* ordered YNi4Sn0.5Ge0.5 (Immm, orthorhombic): BLYP (remark: doubtful: it includes the strain energy of another functional's geometry) formation energy referenced to the Cmmm phases of YNi4Sn and YNi4Ge 4.235 meV/atom